First-principles data

r²SCAN gives diffusion of the Ni self-interstitial in bulk MnP-type NiSi (remark: not checked against measurements; a path might leave an antisite behind) a migration energy barrier of 2.06 eV.
HSE gives the F–vacancy pair moving on the O sublattice in rutile GeO2 (path: the lowest for long-range travel, charge +1) (remark: not checked against measurements) an Em of 3.50 eV.